First-principles data

1. amorphous HfO2 between TiN(001) electrodes with 5.2 more O per nm², interstitial O (1.5 Å into the amorphous HfO2 from the electrode's outer plane; nearest its centre are O at 0.0 Å, Ti at 1.9 Å and Ti at 1.9 Å) in a stack: PBEsol on r²SCAN geometries (remark: atoms' shifts narrowly missed their lab check; one small model of the interface; the stack has a lower, rebuilt form; includes a wider rearrangement of the stack; atoms move off their sites) defect-induced initial-state Ti 2p binding-energy shift for one atom 1.9 Å from the defect center (lower-valued of 2 site types at that distance) 0.17 eV, defect-induced Ti 2p BE shift without final-state effects (one atom 1.9 Å from the defect center, higher signed value of the 2 site types there) 0.36 eV, defect-induced Hf 4f BE shift in the initial-state approximation (one atom, 2.1 Å from the defect center) -0.10 eV, defect-induced N 1s BE shift in the initial-state approximation (one atom, 2.3 Å from the defect center) -0.61 eV, defect-induced initial-state O 1s binding-energy shift for one atom 2.4 Å from the defect center (lower-valued of 2 site types at that distance) -0.69 eV, defect-induced O 1s BE shift without final-state effects (one atom 2.4 Å from the defect center, higher signed value of the 2 site types there) 0.32 eV
2. TiN(111)/Hf0.5Zr0.5O2 (orthorhombic)/TiN(111) + 5.6 O/nm², O vacancy (1.3 Å outside the electrode's outer plane that the polarization points away from; nearest its centre are Ti at 2.1 Å, Ti at 2.1 Å and Zr at 2.2 Å) in a stack: PBEsol on r²SCAN geometries (remark: atoms' shifts narrowly missed their lab check; one small model of the interface; the oxide has a head-to-head domain wall) initial-state ΔBE(Ti 2p) due to the defect (avg. of 2 atoms, 2.1 Å from defect center) -0.28 eV, defect-induced Zr 3d BE shift in the initial-state approximation (one atom, 2.2 Å from the defect center) -0.23 eV, defect-induced Ti 2p BE shift in the initial-state approximation (one atom, 2.3 Å from the defect center) -0.28 eV, defect-induced N 1s BE shift in the initial-state approximation (one atom, 2.9 Å from the defect center) 0.00 eV, initial-state ΔBE(O 1s) due to the defect (avg. of 3 atoms, 2.9 Å from defect center) 0.06 eV, initial-state ΔBE(O 1s) due to the defect (avg. of 3 atoms, 3.0 Å from defect center) 0.07 eV
3. a-Al2O3 between two TiN(001) contacts (5.2 extra O/nm²), interstitial N (1.0 Å outside the electrode's outer plane; nearest its centre are N at 0.0 Å, N at 1.3 Å and Al at 1.9 Å) in a stack: PBEsol on r²SCAN geometries (remark: atoms' shifts narrowly missed their lab check; one small model of the interface; the stack has a lower, rebuilt form; includes a wider rearrangement of the stack; atoms move off their sites) defect-induced Ti 2p BE shift in the initial-state approximation (one atom, 3.2 Å from the defect center) 0.02 eV, defect-induced Al 2p BE shift in the initial-state approximation (one atom, 3.2 Å from the defect center) -0.16 eV, defect-induced Ti 2p BE shift in the initial-state approximation (one atom, 3.4 Å from the defect center) 0.40 eV, defect-induced N 1s BE shift in the initial-state approximation (one atom, 3.4 Å from the defect center) -0.11 eV